Simulation summary

[PBEsol] Sc2GaAlSe6 [R3]: density = 4.827 g/cm³, mean distance to the nearest neighbour = 2.572 Å, lattice constant a = 6.511 Å, lattice constant c = 18.56 Å, mean distance from the Se site to its 4 nearest neighbours = 2.633 Å
[PBE] BAl2AsSb2 [P3m1]: density = 4.424 g/cm³, mean distance to the nearest neighbour = 2.385 Å, lattice constant a = 4.047 Å, lattice constant c = 10.14 Å, mean distance from the B site to its 4 nearest neighbours = 2.362 Å
[r²SCAN] KSrNb2O6 [P4/mmm]: density = 5.234 g/cm³, mean distance to the nearest neighbour = 2.171 Å, lattice constant a = 5.680 Å, lattice constant c = 4.017 Å, mean distance from the K site to its 12 nearest neighbours = 2.867 Å
[LDA] Sr2TiSnO6 [P4/mmm]: density = 5.915 g/cm³, mean distance to the nearest neighbour = 2.111 Å, lattice constant a = 5.573 Å, lattice constant c = 3.958 Å, mean distance from the Sr site to its 12 nearest neighbours = 2.791 Å
[r²SCAN] Zn3SeTe2 [Imm2]: density = 5.538 g/cm³, mean distance to the nearest neighbour = 2.523 Å, lattice constant a = 4.223 Å, lattice constant b = 12.66 Å, lattice constant c = 5.949 Å, mean distance from the Zn site to its 4 nearest neighbours = 2.584 Å
[PBEsol] NbSe2F [Amm2]: density = 4.239 g/cm³, mean distance to the nearest neighbour = 2.223 Å, lattice constant a = 4.102 Å, lattice constant b = 9.899 Å, lattice constant c = 10.41 Å, mean distance from the Se site to its 2 nearest neighbours = 2.475 Å
[PBEsol] PtRu2CoSi4 [Pm]: density = 8.955 g/cm³, mean distance to the nearest neighbour = 2.363 Å, lattice constant a = 5.558 Å, lattice constant b = 3.020 Å, lattice constant c = 6.281 Å, β of the conventional cell = 90.12 °
[r²SCAN] Sr2CdWO6 [Imm2]: density = 6.755 g/cm³, mean distance to the nearest neighbour = 2.101 Å, lattice constant a = 5.812 Å, lattice constant b = 8.223 Å, lattice constant c = 5.837 Å, shortest distance from W to another atom = 1.897 Å